Simulation summary

We ran r²SCAN on Mg₂ZnC₃N₆ (C2/m) (remark: without LO-TO splitting) and found that its highest-frequency Γ mode without LO–TO splitting is 2120 1/cm.
When MoPt₆Zn (P4/mmm) is calculated with MACE-MPA-0 (machine-learned potential) (remark: without LO-TO splitting), the highest-frequency Γ mode without LO–TO splitting is 183 1/cm.
When VTa4TiC6 (P-3m1) is calculated with GGA-PBEsol (remark: without LO-TO splitting), the highest-frequency Γ mode without LO–TO splitting is 709 1/cm.
When Ti3TaIn2 (P4/mmm) (at 5 GPa) is calculated with HSE06 (remark: without LO-TO splitting), the highest-frequency Γ mode without LO–TO splitting is 268 1/cm.
When Rb3TlCl4 (I4/mmm) (+3% biaxial strain in the (100) plane, other dimensions held) is calculated with GGA-PBEsol (remark: without LO-TO splitting), the highest-frequency Γ mode without LO–TO splitting is 129 1/cm.
When Zn₄SSeTe₂ (Pmm2) is calculated with PET-MAD-S 1.6 (machine-learned potential) (remark: without LO-TO splitting), the highest-frequency Γ mode without LO–TO splitting is 205 1/cm.
When ZnIn₂SiP₄ (I4̄2m) is calculated with HSE06 (remark: without LO-TO splitting), the highest-frequency Γ mode without LO–TO splitting is 461 1/cm.
We ran rigid-ion Morse (force field) on BaAl2O4 (P6322) (+0.75% uniaxial strain along [1-100]) (remark: without LO-TO splitting) and found that its highest-frequency Γ mode without LO–TO splitting is 909 1/cm.
We ran HSE06+D3(BJ) on Ti₂MoS₄Se₂ (P6̄m2) (remark: without LO-TO splitting) and found that its highest-frequency Γ mode without LO–TO splitting is 448 1/cm.
When Sn6STe5 (P-3m1) is calculated with r²SCAN (remark: without LO-TO splitting), the highest-frequency Γ mode without LO–TO splitting is 181 1/cm.
When VMnGa₂ (F4̄3m) (constrained to the VMnAl₂ lattice) is calculated with r²SCAN (remark: doubtful: a control may not isolate what it is meant to, or may not be quite as described; without LO-TO splitting), the highest-frequency Γ mode without LO–TO splitting is 266 1/cm.
When PtNi4Al5 (P4/mmm) is calculated with GGA-PBEsol (remark: without LO-TO splitting), the highest-frequency Γ mode without LO–TO splitting is 372 1/cm.